DFT results

HSE06+D3 gives Bi2In4Se9 (P21/m) a ΔE_f of -0.56 eV/atom.